DFT results

formula; space group; method; remark; result
orthorhombic Mg6Pb2Ge; Immm; r2SCAN meta-GGA; -; formation energy -0.2 eV/atom
cubic Mg2NiIr; Fm-3m; r2SCAN meta-GGA; -; "plasma frequency 6.13 eV; rms Fermi velocity 7.07 ×10⁵ m/s; resistivity times mean free path 9.87 ×10⁻¹⁶ Ω m²"
triclinic C10H8Cl2N2OSV; P-1; r2SCAN+rVV10; -; formation energy -0.3 eV/atom
orthorhombic Ba5Ge2Te2; Cmce; HSE06 hybrid DFT; -; computed band gap 0.8 eV
Tl2AgICl4; P2/m; r2SCAN+rVV10; -; "electron mass (along [10−1]) 0.15 m_e; electron mass (along b) 3.6 m_e; electron mass (at 25° from the normal to the bc plane) 6.6 m_e"
Ge2Te2S; Cmc21; r2SCAN+rVV10; -; "interband ε2 (3 eV) 20; interband ε2 (5 eV) 6.8"
hexagonal Y2Rh3Zn; P63/mmc; r2SCAN meta-GGA; -; "absorption of a small sphere in water (400 to 700 nm) 13 μm²/μm³; absorption of a small sphere in water (700 to 1350 nm) 4.2 μm²/μm³"
triclinic C10H12O2S4W; P-1; HSE06 hybrid DFT; -; "computed least direct gap 1.87 eV; computed band gap with spin-orbit coupling 1.87 eV; computed least direct gap with spin-orbit coupling 1.87 eV"
triclinic LaNp2O6; P-1; r2SCAN+U; -; "electrons per atom (filled shells, La 5d) 1.1; band centre from the valence band top (filled shells, La 5d) -3.53 eV; electrons per atom (filled shells, La 4f) 0.2; band centre from the valence band top (filled shells, La 4f) -2.42 eV; electrons per atom (filled shells, Np 6d) 1.4; band centre from the valence band top (filled shells, Np 6d) -4.23 eV"
tetragonal Li4US5; I4/m; r2SCAN shifted to the HSE06 gap; -; "computed onset above band gap 0.01 eV; onset of direct absorption at 10 per μm 2.17 eV; direct absorption at 589 nm 2.7 per μm; efficiency of an ideal solar cell 0.5 μm thick by direct absorption 20.9 %"
tetragonal Ti2RhSn; P4/mmm; r2SCAN meta-GGA; -; "mean Bader charge (Ti) 1.12 e; mean Bader charge (Rh) -1.54 e; mean Bader charge (Sn) -0.69 e"
triclinic C16H17N3O3; P-1; r2SCAN+rVV10; -; volume 9 Å³/atom
orthorhombic Ca3Ir4Ge4; Immm; r2SCAN meta-GGA; -; "unscreened plasma energy of free electrons 3.57 eV; least unscreened plasma energy over polarisations 2.13 eV; lowest plasmon 15.99 eV; plasmonic quality −ε1/ε2 at 633 nm 0.03; sunlight absorbed by an opaque piece 45 %; daylight through a 10 nm film 27 %"
Ta2Ge; I4/mcm; r2SCAN meta-GGA; -; "electrons per atom (filled shells, Ta 5d) 4.1; band centre from the Fermi level (filled shells, Ta 5d) -2.60 eV; electrons per atom (filled shells, Ge 4s) 1.2; band centre from the Fermi level (filled shells, Ge 4s) -10.40 eV; electrons per atom (filled shells, Ge 4p) 2.9; band centre from the Fermi level (filled shells, Ge 4p) -4.68 eV"
Ti4Ru5Al; P4/mmm; r2SCAN meta-GGA; -; "interband ε2 (0.5 eV) 23; interband ε2 (0.75 eV) 14; interband ε2 (1 eV) 6.6; interband ε2 (1.25 eV) 10; interband ε2 (1.5 eV) 22; interband ε2 (2 eV) 31"
monoclinic RbBeInF6; P21/m; r2SCAN meta-GGA; -; "electron mass (along b) 0.57 m_e; electron mass (at 13° from the normal to the ab plane) 0.80 m_e; electron mass (at 13° from a) 0.92 m_e"
orthorhombic Fr4KCl5; Immm; r2SCAN+rVV10; -; "field gradient Vzz (K) -1.43 ×10²¹ V/m²; field gradient's asymmetry (K) 0.84; quadrupole coupling size (K) 2.08 MHz; highest NQR line (K) 1.15 MHz"
tetragonal HfTi4Ru5; P4/mmm; r2SCAN meta-GGA; -; "electrons per atom (filled shells, Hf 5d) 2.9; band centre from the Fermi level (filled shells, Hf 5d) -3.17 eV; electrons per atom (filled shells, Ti 3d) 2.7; band centre from the Fermi level (filled shells, Ti 3d) -2.73 eV; electrons per atom (filled shells, Ru 4d) 7.4; band centre from the Fermi level (filled shells, Ru 4d) -3.00 eV"
tetragonal AcRhPN; P4/nmm; r2SCAN meta-GGA; -; states at Fermi level with spin-orbit coupling 0.47 per eV per atom
tetragonal CePrSbO2; I4mm; r2SCAN meta-GGA; 4f levels left out; states at Fermi level with spin-orbit coupling 0.52 per eV per atom
Y3PdTe2; C2/m; r2SCAN+rVV10; -; resistivity times mean free path along worst axis 40.5 ×10⁻¹⁶ Ω m²
C7H6CuN5; P21; r2SCAN+rVV10; -; hole mass (along b) 3.9 m_e
LaGeSi; I-4m2; r2SCAN meta-GGA; -; "absorption of a small sphere in water (400 to 700 nm) 18 μm²/μm³; absorption of a small sphere in water (700 to 1350 nm) 4.5 μm²/μm³"
YTa2Pd9; P4/mmm; r2SCAN meta-GGA; -; volume 16 Å³/atom